First-principles data

Formula; Space group; System; Method; Volume [Å³ per atom]
Mg4Sn3S7; Imm2; pressurized to 0.5 GPa; PET-OMat-S+D3(BJ) (machine-learned potential); 20